Calculated properties

A (211) slab of ThAl3 (Pm-3m) was studied in r2SCAN meta-GGA, where its WF equals 3.49 eV.
Ti3Mo2Tc2 (Cmcm) was studied in r2SCAN meta-GGA, where its computed energy band gap equals 0.00 eV.
Within the study of a defect (r²SCAN, against HSE06's band edges), Al substituting for Hf in HfTa2ON4 (Cmcm) is found to have an energy of formation of the defect with the Fermi energy at the gap centre, in the growth limit that favours it of 2.35 eV.
Within r²SCAN+rVV10, Hf6Ge7Se7 (I4/mmm) is found to have a cell volume per atom of 19.2 Å³ per atom.